Computed values

- a-HfO$_2$ with a surface OH coverage of 6.7 per nm², reaction Hf(NMe2)4 → HfC8H24N4(H)* (in which the surface's O-H bond parts, with what it took from the surface in brackets; Hf(NMe2)4 = tetrakis(dimethylamido)hafnium) at a full inhibitor layer of (dimethylamino)dimethyl(3,3,3-trifluoropropyl)silane (bound by SiMe2(C2H4CF3)(NMe2) + H* → SiC5H10F3* + C2H7N; 1.7 per nm²), 1.19 nm² cell: ωB97M-V//r²SCAN+rVV10 (remark: not checked against measurements; a product has no bond to the surface, and might desorb; one patch of a glass that a learned potential made) energy change of reaction from isolated reactants to adsorbed products -0.35 eV